{"compound": "TiPbCSn", "space_group": "#156", "system": "at 4 GPa", "method": "MACE-MPA-0 (machine-learned potential)", "V/N [A^3/atom]": 20.3}
{"compound": "bismuth aluminum oxide BiAlO3", "space_group": "#160", "system": "-0.75% uniaxial strain along [11-20]", "method": "PW91", "calculated band gap [eV]": 2.41}
{"compound": "hexagonal Ag2O", "space_group": "#164", "system": "+4.5% biaxial strain in the (0001) plane, other dimensions held", "method": "r2SCAN", "density of states within about 0.2 eV of the Fermi energy [states/eV per atom]": 0.612, "average electron speed at the Fermi level [10⁵ m/s]": 3.429, "E_strain [meV per atom]": 31.13, "half-trace of the in-plane stress tensor (compression negative) [GPa]": 7.171}
{"compound": "ordered GeS1.5Se0.5", "space_group": "#156", "method": "SevenNet-l3i5+D3(BJ) (machine-learned potential)", "enthalpy of formation [eV per atom]": -0.31}
{"compound": "aluminum yttrium oxide AlYO3", "space_group": "#156", "experiment": "AlYO3 (orthorhombic, Pnma): density 5.35 g/cm³ (single crystal, undoped)", "method": "PBEsol", "a-axis length [Å]": 3.316, "c-axis length [Å]": 6.204, "density ρ [g/cm3]": 4.606, "average nearest-neighbour interatomic distance [Å]": 1.964, "d_min(Y–first shell) [Å]": 2.168, "maximum distance from Y to its first-shell neighbors [Å]": 2.285}
{"compound": "VSSe", "space_group": "#156", "system": "-1% biaxial strain in the (0001) plane", "method": "PBE+D3(BJ)", "density of states within about 0.4 eV of the Fermi energy [states/eV per atom]": 0.526, "spin polarization near EF [%]": -12.82, "maximum site-projected spin moment [μ_B]": 0.746, "E_strain [meV per atom]": 2.221, "half-trace of the in-plane stress tensor (compression negative) [GPa]": -1.938}
{"compound": "BiSbSe3", "system": "sheet, +0.75% biaxial strain in its plane", "method": "PBE", "electron effective mass [m₀]": 0.11}
{"compound": "ordered W0.5Mo0.5Se2", "system": "two-dimensional structure, +1% biaxial strain in its plane", "method": "PBE0@PBE", "calculated band gap [eV]": 2.54}